{"formula": "InS", "case": "sheet", "xc": "MACE-MPA-0 (machine-learned potential)", "remark": "without LO-TO splitting", "highest zone-center phonon [cm-1]": 283}
{"formula": "NbSSe", "case": "sheet, +3% biaxial strain in its plane", "xc": "DFT-PBE", "remark": "without LO-TO splitting", "highest zone-center phonon [cm-1]": 335}